Simulation summary

HSE06 predicts that the tetragonal Ir5Ru4(110) surface (I4/mmm) (t_film = 11.4 Å) has a work function Φ of 5.46 eV.
LDA gives the tetragonal C3Hf2Zr(110) surface (I4/mmm) (t_film = 6.9 Å) a work function Φ of 3.92 eV.
LDA gives the (110) surface of Ti2MoCu (P4/mmm) (4.5 Å film) a work function Φ of 4.13 eV.
r2SCAN predicts that the hexagonal Ta2Zr(10-10) surface (P63/mmc) (t_film = 9.6 Å) has a work function Φ of 3.82 eV.
rev-vdW-DF2 predicts that the orthorhombic AgPd5(010) surface (Cmmm) (t_film = 5.9 Å) (remark: doubtful) has a work function Φ of 5.17 eV.
r2SCAN gives the tetragonal InNb8(100) surface (I4/mmm) (t_film = 19.7 Å) a work function Φ of 3.86 eV.
PBEsol predicts that the orthorhombic GaMgSc(010) surface (Pnma) (t_film = 8.7 Å) has a work function Φ of 3.80 eV.
PBEsol predicts that the tetragonal CoFe3NiPt(110) surface (P4mm) (t_film = 5.6 Å) has a work function Φ of 4.96 eV.